First-principles data

With r2SCAN+U, we obtain for MgV4O8 (Pm) a b-axis electron effective mass of 9.7 m0, a me* at 13° from the ab-plane normal of 16 m0 and an electron effective mass at 13° from the a axis of 27 m0.